r²SCAN run on VFeNiGa (space group F-43m) finished: unscreened Drude ħω_p = 3.21 eV, minimum Drude plasma frequency over polarization directions = 3.13 eV, lowest plasmon excitation energy = 16.50 eV, fraction of incident sunlight absorbed by an opaque specimen = 43 %, visible light transmittance of a 10 nm film = 15 %, average interband ε₂ between 800 and 2500 nm = 31
r²SCAN run on Ba₂AgUO₆ (space group C2/m, no. 12) finished: per-atom electron population of the occupied U(5f) states = 2.5, band center ε_5f − E_VBM of occupied U states = -2.57 eV, per-atom electron population of the occupied O(2p) states = 4.9, band center ε_2p − E_VBM of occupied O states = -2.75 eV
r²SCAN+U shifted to the HSE06 gap run on MnAu₂F₈ (space group P2₁/c, no. 14) finished: computed absorption onset relative to the band gap = 0.02 eV, direct-transition absorption onset at α = 10 × 10⁴ cm⁻¹ = 2.89 eV, direct contribution to the absorption coefficient at 589 nm = 0.00 per μm, ideal PCE at 0.5 μm absorber thickness (direct transitions only) = 8.8 %
r²SCAN+U+rVV10 run on NbMoBr6Cl4 (space group P1) finished: me* = 3.60 m₀
r²SCAN run on MgIrBi (space group F-43m, no. 216) finished: Im ε_inter at ħω = 0.5 eV = 16, Im ε_inter at ħω = 0.75 eV = 16, Im ε_inter at ħω = 1 eV = 28, Im ε_inter at ħω = 1.25 eV = 24, Im ε_inter at ħω = 1.5 eV = 15, Im ε_inter at ħω = 2 eV = 15
r²SCAN run on Ba₃Mg₉Ag₂ (space group Immm, no. 71) finished: Vzz at the Ag nucleus = 6.12 ×10²¹ V/m², asymmetry parameter η of the Ag EFG tensor = 0.86
r²SCAN run on La3Ni2In7 (space group Cmmm) finished: elastic constant C44 = 21.7 GPa, elastic constant C55 = 38.2 GPa, elastic constant C66 = 27.8 GPa
r²SCAN run on Nd3CuSiS7 (space group P63) finished: V/N = 22 Å³ per atom
r²SCAN run on W2NiPt8 (space group C2/m) finished: Drude plasma frequency = 3.49 eV, RMS Fermi velocity = 2.85 ×10⁵ m/s, ρ0λ product = 12.7 ×10⁻¹⁶ Ω m², minimum unscreened plasma frequency = 2.89 eV, maximum plasma energy ħω_p = 3.93 eV, ρ × λ (best axis) = 10.2 ×10⁻¹⁶ Ω m²
r²SCAN shifted to the HSE06 gap run on YHTe (space group P-6m2, no. 187) finished: static refractive index n(0) = 3.00, optical dielectric constant = 8.99, optical constant n at 589 nm = 3.40, long-wavelength Δn = 0.156, birefringence (λ = 589 nm) = 0.140, direct-transition absorption onset at α = 1 × 10⁴ cm⁻¹ = 2.26 eV
r²SCAN shifted to the HSE06 gap run on Cu₂MgSiSe₂S₂ (space group Fmm2, no. 42) finished: static refractive index n(0) = 2.49, optical dielectric constant = 6.20, optical constant n at 589 nm = 2.66, long-wavelength Δn = 0.107, birefringence (λ = 589 nm) = 0.136, direct-transition absorption onset at α = 1 × 10⁴ cm⁻¹ = 2.51 eV
r²SCAN run on WMoBe4 (space group P-3m1) finished: average volume of tungsten atoms by Bader partitioning = 22.2 Å³, average volume of molybdenum atoms by Bader partitioning = 17.5 Å³, average volume of beryllium atoms by Bader partitioning = 5.6 Å³
r²SCAN+rVV10 run on Ca2PBr (space group R-3m) finished: band gap pressure coefficient = -78.9 meV/GPa, computed band-gap deformation potential dE_g/d ln V = 3.12 eV, computed V(∂Eg^dir/∂V) = 2.73 eV, incompressibility K = 39.5 GPa
HSE run on Ca2RhN2 (space group C2/m) finished: computed min. direct gap = 0.24 eV
r²SCAN run on LiBaGe₂ (space group Pnma, no. 62) finished: color coordinate L* = 65, CIE 1976 a* coordinate = 2, CIE b* = -6, C* (CIELAB color) = 7
HSE run on AgNiCrF₆ (space group P-31c, no. 163) finished: largest magnitude of the magnetisation integrated over one Cr-centred atomic sphere = 2.44 μ_B, largest magnitude of the magnetisation integrated over one Ni-centred atomic sphere = 1.76 μ_B
r²SCAN run on LaMnCo2 (space group R-3m) finished: modulus of the manganese nuclear quadrupole coupling e²Qq/h = 82.3 MHz, maximum manganese nuclear quadrupole resonance (NQR) frequency = 24.7 MHz, Vzz at the Co nucleus = 7.00 ×10²¹ V/m², asymmetry parameter η of the Co EFG tensor = 0.00, modulus of the cobalt nuclear quadrupole coupling e²Qq/h = 71.1 MHz, maximum cobalt nuclear quadrupole resonance (NQR) frequency = 15.2 MHz
r²SCAN+rVV10 run on C4H7N2O3PZn (space group P212121) finished: elastic constant C44 = 10.3 GPa, elastic constant C55 = 7.1 GPa, elastic constant C66 = 10.2 GPa
r²SCAN+U run on Bi3FeMo2O12 (space group C2/c) finished: elastic constant C44 = 36.1 GPa, elastic constant C55 = 28.3 GPa, elastic constant C66 = 36.4 GPa, elastic constant C15 = -15.1 GPa, elastic constant C25 = 3.0 GPa, elastic constant C35 = 7.0 GPa
r²SCAN run on Ti₄Ta₂C₃S₃ (space group C2/c, no. 15) finished: per-atom electron population of the occupied S(3p) states = 4.6, S 3p-band center vs. EF (occupied states) = -5.59 eV
r²SCAN shifted to the HSE06 gap run on 2-MnP₄ (space group P-1, no. 2) finished: computed absorption onset relative to the band gap = 0.39 eV, direct-transition absorption onset at α = 10 × 10⁴ cm⁻¹ = 2.64 eV, direct contribution to the absorption coefficient at 589 nm = 4.5 per μm, ideal PCE at 0.5 μm absorber thickness (direct transitions only) = 18.8 %
r²SCAN run on La3Rh2 (space group R-3) finished: elastic constant C15 = 2.9 GPa
r²SCAN run on Np₃As₄ (space group I-43d, no. 220) finished: avg. Bader charge (Np) = 1.57 e, avg. Bader charge (As) = -1.18 e
r²SCAN run on Ti₂Ni₃Rh₃ (space group Pmmm, no. 47) finished: on-site magnetic moment m_Ti = -0.18 μ_B